α-cristobalite SiO₂(101) at a single-silanol coverage of 4.9 groups/nm², etch step (*CH2)SiF2(CH3) + HF(g) → *CH3 + SiF3(CH3)(g) (HF breaking the last Si-C back bond), 1.63 nm² supercell
functional: transition-state theory on HSE06-D3(BJ)//r2SCAN+rVV10 with a ωB97M-V cluster correction
remark: r2SCAN+rVV10 missed its lab check on barriers
log10 of the rate of crossing the barrier in s⁻¹ (from the gas at 1 Torr, per free site, 25 °C): -20.3
log10 of the rate of crossing the barrier in s⁻¹ (from the gas at 1 Torr, per free site, 250 °C): -10.4
log10 of the rate of crossing the barrier in s⁻¹ (from the gas at 1 Torr, per free site, 600 °C): -5.1
log10 of the rate constant of crossing the barrier in s⁻¹ (from the adsorbed state, 25 °C): -19.9
log10 of the rate constant of crossing the barrier in s⁻¹ (from the adsorbed state, 250 °C): -6.0
log10 of the rate constant of crossing the barrier in s⁻¹ (from the adsorbed state, 600 °C): 1.4

(111)-oriented Si surface capped with Cl atoms, reaction SiH3(g) + Cl* → SiH3Cl(g) (abstraction by a radical) at a surface Si atom, 1.15 nm² surface cell
functional: transition-state theory on HSE06-D3(BJ)//r2SCAN+rVV10
remark: r2SCAN+rVV10 missed its lab check on barriers; a barrierless path may exist
log10 of the rate of crossing the barrier in s⁻¹ (from the gas at 1 Torr, per free site, 400 °C): 3.6
log10 of the rate of crossing the barrier in s⁻¹ (from the gas at 1 Torr, per free site, 600 °C): 3.8
log10 of the rate of crossing the barrier in s⁻¹ (from the gas at 1 Torr, per free site, 800 °C): 4.0
log10 of the rate of crossing the barrier in s⁻¹ (from the gas at 1 Torr, per free site, 1000 °C): 4.1

2×1 reconstruction of the clean Si(001) surface, reaction Si2H6(g) → Si2H5* + H* (dissociative adsorption; Si2H5 goes to the Ge atom and H to the Si atom) at neighbouring atoms of two dimers in one row (bare Si and bare Ge), surface cell area 2.36 nm²
functional: transition-state theory on HSE06-D3(BJ)//r2SCAN+rVV10
remark: r2SCAN+rVV10 missed its lab check on barriers; a state with two lone dangling bonds may have a lower, spin-polarized form
log10 of the rate of crossing the barrier in s⁻¹ (from the gas at 1 Torr, per free site, 400 °C): 3.4
log10 of the rate of crossing the barrier in s⁻¹ (from the gas at 1 Torr, per free site, 600 °C): 3.1
log10 of the rate of crossing the barrier in s⁻¹ (from the gas at 1 Torr, per free site, 800 °C): 3.0
log10 of the rate of crossing the barrier in s⁻¹ (from the gas at 1 Torr, per free site, 1000 °C): 2.9
log10 of the rate constant of crossing the barrier in s⁻¹ (from the adsorbed state, 400 °C): 8.5
log10 of the rate constant of crossing the barrier in s⁻¹ (from the adsorbed state, 600 °C): 9.4